First-principles data

When a (101)-oriented surface of tetragonal Sr5As2OS (space group No. 123) (a half layer of Sr2O termination above Sr) is calculated with r2SCAN+rVV10, the perpendicular relaxation of the outermost oxygen atoms away from the slab's central plane is -0.13 Å. We ran r2SCAN with HSE06 band edges on Y substituting for Ca in rhombohedral CaCN2 (space group No. 166) (in the growth that favours it most) (remark: further charges may be stable) and found that its formation energy ΔEf with the Fermi level at the center of the bandgap is 0.32 eV. We ran DFT-r2SCAN on a Ge–vacancy defect pair (Ge_Y–V_Y) in bixbyite Y2O3 (remark: the host may rearrange around Ge_Y–v_Y(+1); the host may rearrange around Ge_Y–v_Y(0)) and found that its metastable (0/+) charge transition level above the VBM is 1.01 eV. When a (100)-oriented surface of cubic Ta3Cr3C (space group No. 227) (Ta termination above 2 Cr and, on the other side, 4 Ta termination above Ta) is calculated with DFT-r2SCAN, the mean surface energy γ is 3.83 J m⁻² and the average of the principal surface stresses (mean of both faces, tension positive) is 2.8 N/m. When a (010)-oriented surface of monoclinic CuGaTeSe (space group No. 9) (Cu termination above GaTeSe, from the bulk band edges) is calculated with r2SCAN+rVV10, the VBM depth below vacuum is 4.92 eV. We ran DFT-r2SCAN on a (121)-oriented surface of orthorhombic Y3Cu4Ge4 (space group No. 71) (Cu termination above Ge) and found that its surface energy γ is 1.27 J m⁻². When N substituting for O in rhombohedral Ba3V2O8 (space group No. 166) (site 6c at 0 0 0.33, in the growth that favours it most) is calculated with r2SCAN with HSE06 band edges (remark: further charges may be stable), the ΔEf(q = +3) with the Fermi energy at the VBM is -3.40 eV, the ΔEf(q = +2) with the Fermi energy at the VBM is -1.81 eV, the ΔEf(q = +1) with the Fermi energy at the VBM is -0.02 eV, the ΔEf(q = 0) with the Fermi energy at the VBM is 2.29 eV and the ΔEf(q = -1) with the Fermi energy at the VBM is 4.63 eV. When a dilute W solute in Co2B (space group I4/mcm) is calculated with DFT-r2SCAN (remark: it replaces Co), the ΔH_soln (at solute saturation) is 1.33 eV, the ΔV on adding the solute is 6.2 Å³ per solute atom and the solute magnetic moment is 0.1 Bohr magnetons. When the (010) surface of BaIn2Se4 (space group Fddd) (ending in Se over In, from the bulk band edges) is calculated with r2SCAN+rVV10, the VBM depth below vacuum is 6.57 eV. We ran r2SCAN+rVV10 on an electron trapped by its own lattice distortion in tetragonal In2Se2S (space group No. 109) (remark: no self-trapped carrier was found) and found that its self-trapping energy is 0.00 eV. We ran DFT-r2SCAN on the (102) surface of ZrCuSiAs-type LaZnAsO (space group P4/nmm) (ending in ZnO over As, from the bulk band edges) and found that its VBM depth below vacuum is 3.92 eV. When a (001)-oriented surface of tetragonal BaSrHf2O6 (space group No. 121) (Hf2O4 termination above BaSrO2, from the bulk band edges) is calculated with DFT-HSE06, the CBM depth below vacuum is 0.86 eV. We ran r2SCAN+rVV10 on a neutral Te vacancy in CuBe2GaTe4 (space group I-42m) (Te-rich) and found that its formation energy E_f is 3.07 eV. When Be substituting for B in monoclinic Ca5(BO3)3F (space group No. 8) (site 4b at 0.42 0.3 0.05, in the growth that favours it most) is calculated with r2SCAN with HSE06 band edges, the ΔEf(q = 0) with the Fermi energy at the VBM is 1.76 eV and the ΔEf(q = -1) with the Fermi energy at the VBM is 3.06 eV. When a (130)-oriented surface of orthorhombic ZrS3 (space group No. 63) (S termination above S and ZrS) is calculated with r2SCAN+rVV10, the surface energy γ is 0.38 J m⁻². We ran DFT-HSE06 on an In–vacancy defect pair (In_Ga–V_As) in GaAs and found that its total magnetic moment in charge state +1 is 0 Bohr magnetons, its total magnetic moment in charge state -1 is 0 Bohr magnetons and its total magnetic moment in charge state -2 is 1 Bohr magnetons.